[one-shot HSE06 on r²SCAN+rVV10 orbitals and geometries] free-standing (100) slab of antipolar orthorhombic (Pbca) HfO2 with 6 cation layers, reference cell for hkl: 10.0 × 5.2 × 5.0 Å, adsorbate loading per face: 1 H2O per 26 Å² (remark: the same calculation in r2SCAN+rVV10 missed its lab check): surface energy (mean of both faces, relative to the crystal and free H2O at 0 K) = 0.8 J/m², energy change from the bare film (per H2O taken up, negative if favorable) = -1.824 eV
[r²SCAN on r²SCAN+rVV10 geometries] substrate-free Hf0.5Zr0.5O2 film 10 cation layers thick, cut parallel to the (101) plane of the tetragonal P42/nmc crystal, indices based on a 3.6 × 3.6 × 5.2 Å unit cell, layered Hf/Zr ordering, bare surfaces (remark: not checked against measurements): surface energy (mean of both faces) = 1.3 J/m², energy relative to the bulk monoclinic (P21/c) phase = 293.6 meV per cation, energy of the crystal that it was cut from relative to the bulk monoclinic (P21/c) phase = 114.1 meV per cation, magnitude of the difference between its faces' vacuum levels = 0.02 eV
[LDA on r²SCAN+rVV10 geometries] a free-standing (111) film of 5 cation layers cut from monoclinic (P21/c) ZrO2, with 4 × (O added as a peroxide) on each face per 49 Å² cell (remark: not checked against measurements): surface energy (mean of both faces, relative to the crystal and free O2 at 0 K) = 1.5 J/m², energy relative to the bulk monoclinic (P21/c) phase and free O2 at 0 K = 473.2 meV per cation, energy change from the bare film (per O added as a peroxide, taking up O2, negative if favorable) = 0.012 eV, magnitude of the difference between its faces' vacuum levels = 0.00 eV